Simulation summary

Formula  Space group  System  Functional  Result
monoclinic HfWO4  P2_1  -  PBE  maximum first-shell bond length around hafnium 2.238 angstrom
monoclinic HfZrSe2Te2  Pm  -0.8% uniaxial strain along [001]  PBE+D3(BJ)  maximum first-shell bond length around hafnium 2.885 angstrom; average transverse strain 0.142 %
monoclinic ordered Hf0.25Zr0.75N  C2/m  -2.4% uniaxial strain along [100]  PBEsol  maximum first-shell bond length around hafnium 2.253 angstrom; average transverse strain 0.655 %
HfTiO4  Pmc21  -  r²SCAN  maximum first-shell bond length around hafnium 2.128 angstrom
monoclinic HfSnCl8  P2  -4.5% uniaxial strain along [100]  PBE+D3(BJ)  maximum first-shell bond length around hafnium 2.672 angstrom; average transverse strain 1.583 %
HfZrSi2  Pmc21  +0.8% biaxial strain in the (010) plane  PBE  maximum first-shell bond length around hafnium 2.921 angstrom; strain perpendicular to the (010) plane -0.415 %
monoclinic ordered Hf0.5Ti0.5Mo  P2/m  at 4.5 GPa  PBEsol  maximum first-shell bond length around hafnium 3.197 angstrom; relative volume variation -2.362 %
monoclinic Hf2TiS6  C2/m  -2% biaxial strain in the (001) plane  r2SCAN+D3(BJ)  maximum first-shell bond length around hafnium 2.527 angstrom; strain perpendicular to the (001) plane 0.850 %
orthorhombic HfSnO4  Cmmm  at 7.5 GPa  PBEsol  maximum first-shell bond length around hafnium 2.052 angstrom; relative volume variation -3.307 %
orthorhombic Hf2SnGeO8  Immm  -2.4% uniaxial strain along [100]  PBEsol  maximum first-shell bond length around hafnium 2.092 angstrom; average transverse strain 0.789 %
monoclinic Hf3VO8  C2/m  +2% uniaxial strain along [010]  PBEsol  maximum first-shell bond length around hafnium 2.119 angstrom; average transverse strain -0.686 %
triclinic Hf4SO7  P1  +2% uniaxial strain along [010]  LDA  maximum first-shell bond length around hafnium 2.430 angstrom; average transverse strain -0.686 %
monoclinic HfS3  P2_1/m  -2% uniaxial strain along [001]  PBE+D3(BJ)  maximum first-shell bond length around hafnium 2.678 angstrom; average transverse strain 0.275 %
orthorhombic RbScHf2O6  Amm2  -  r²SCAN  maximum first-shell bond length around hafnium 2.173 angstrom
monoclinic ordered Hf0.6Zr0.4N  C2/m  -2.4% uniaxial strain along [001]  PBE  maximum first-shell bond length around hafnium 2.288 angstrom; average transverse strain 0.545 %
FeB-type HfSi  -  -1% uniaxial strain along [100]  r²SCAN  maximum first-shell bond length around hafnium 2.858 angstrom; average transverse strain 0.291 %